Computed values

Crystal; Case; Theory; Remark; Result
Si0.5Ge0.5(100)-(2×1), with one H on each dimer atom; etch step (*Ge)(*Si)(*SiH)GeH + H2O(g) → (*Si)(*SiH)GeH(OH) + *GeH (H2O breaking the Ge-Ge back bond), at the Ge that starts bonded to H at 1.54, Si at 2.40, Si at 2.46 and Ge at 2.44 Å, whose 2.44 Å bond breaks, 1.22 nm² cell; rev-vdW-DF2//r2SCAN+rVV10; "r2SCAN+rVV10 missed its lab check on barriers; one random arrangement of the alloy"; "activation barrier (from the adsorbed state) 1.69 eV; transition-state energy (relative to the separated reactants) 1.47 eV; reverse barrier 0.62 eV; overall barrier (largest rise from any state to a later one) 1.69 eV"
single-silanol-terminated (101) surface of α-cristobalite SiO2 with a hydroxyl density of 4.9 nm⁻²; etch step (*NH)SiF(CH3)2 + H2O(g) → *NH2 + SiF(CH3)2(OH)(g) (H2O breaking the last Si-N back bond), 1.63 nm² cell; RPBE//r2SCAN+rVV10; r2SCAN+rVV10 missed its lab check on barriers; "activation barrier (from the adsorbed state) 1.24 eV; transition-state energy (relative to the separated reactants) 1.04 eV; reverse barrier (from the adsorbed products) 1.48 eV"
Ge(100)-(2×1) slab, one SH plus one H per dimer, every SH on the same row side; etch step (*Ge)2(*GeH)Ge(SH) + H2O(g) + H2O(g) → (*Ge)(*GeH)Ge(OH)(SH) + *GeH + H2O(g) (H2O breaking the Ge-Ge back bond, with a second H2O as the proton's relay), at a site where one Ge atom starts bonded to S at 2.26, Ge at 2.45, Ge at 2.46, Ge at 2.50 Å, 1.28 nm² cell; ωB97M-V//r2SCAN+rVV10; r2SCAN+rVV10 missed its lab check on barriers; "activation barrier (from the adsorbed state) 2.41 eV; transition-state energy (relative to the separated reactants) 1.44 eV; reverse barrier (from the adsorbed products) 1.26 eV"
clean Si(001)-2×1 with −1.5% in-plane biaxial strain; reaction Ga (adatom) + Si (top layer) → Ga (top layer) + Si (adatom) (an adatom's exchange into the top layer), 2.29 nm² cell; r2SCAN+rVV10; not checked against measurements; "activation barrier 1.69 eV; reverse barrier 1.10 eV"
wurtzite-phase ZnO(0001) ALD starting surface with 5.6 bridging hydroxyls (OH) per nm²; reaction O-H* + Ti(OiPr)4 → O-Ti(OiPr)3* + iPrOH (first ligand exchange), 1.08 nm² cell; RPBE//r2SCAN+rVV10; "r2SCAN+rVV10 missed its lab check on barriers; crowded by its periodic images; the polar slab has an unscreened field"; "activation barrier (from the adsorbed state) 0.15 eV; transition-state energy (relative to the separated reactants) 0.97 eV; reverse barrier (from the adsorbed products) 0.27 eV"
Si(100)(2×1) with two H atoms per dimer (one on each Si); etch step Br2(g) → Br (held as an anion, near the surface but with no covalent bond to it) + Br (on a further Si and a further Si), with the surface's Si-Si parted (the first reaction of Br2 near the Si-Si back bond of (*Si)2(*SiH)SiBr), 1.18 nm² cell; HSE06-D3(BJ)//r2SCAN+rVV10; "r2SCAN+rVV10 missed its lab check on barriers; another bond may react more easily"; "activation barrier (from the adsorbed state) 0.49 eV; transition-state energy (relative to the separated reactants) 0.05 eV; reverse barrier 0.10 eV; overall barrier (largest rise from any state to a later one) 0.49 eV"
clean β-Mo2N(001); etch step HF(g) → F (on 1 Mo) + H (on 1 N) (HF splitting its H-F bond, starting over Mo and N), 1.44 nm² cell; r2SCAN+rVV10; "not checked against measurements; its electronic state is in doubt; r2SCAN+rVV10's magnetism here may be an artefact; the surface is metastable, as it has a lower form"; "activation barrier (from the adsorbed state) 0.07 eV; transition-state energy (relative to the separated reactants) -0.46 eV; reverse barrier 0.84 eV"
β-Si3N4(0001) with 6.0 NH2 and 6.0 NH per nm²; "reaction N-Ti(NH2)2(NMe2)* + NH3 → N-Ti(NH2)3* + HNMe2 (co-reactant's ligand exchange; following N-H* + Ti(NMe2)4 → N-Ti(NMe2)3* + HNMe2 and then N-Ti(NMe2)3* + NH3 → N-Ti(NH2)(NMe2)2* + HNMe2 and then N-Ti(NH2)(NMe2)2* + NH3 → N-Ti(NH2)2(NMe2)* + HNMe2; the grafted Ti is bonded to one NH of the surface), 1.50 nm² cell"; HSE06-D3(BJ)//r2SCAN+rVV10; r2SCAN+rVV10 missed its lab check on barriers; "activation barrier (from the adsorbed state) 1.00 eV; transition-state energy (relative to the separated reactants) 0.55 eV; reverse barrier (from the adsorbed products) 0.34 eV; overall barrier (largest rise from any state to a later one, desorption included) 1.00 eV"
H-terminated GaN(000-1); reaction CH3(g) + H* → CH4(g) (abstraction by a radical) at a surface N atom, H on three top atoms in four, 1.05 nm² cell; rev-vdW-DF2//r2SCAN+rVV10; r2SCAN+rVV10 missed its lab check on barriers; "activation barrier (from the adsorbed state) 0.33 eV; transition-state energy (relative to the separated reactants) 0.11 eV; reverse barrier (from the adsorbed products) 0.36 eV"
otherwise H-covered 3C-SiC(001)-2×1; reaction H(g) + CH3* → CH2* + H2(g) (abstraction by a radical) at a surface Si atom, a neighbouring Si bears H, 1.52 nm² cell; r2SCAN+rVV10; "this method missed its lab check on barriers; a lower path may exist; the surface has already gained unpaired spins"; activation barrier (from the adsorbed state) 0.82 eV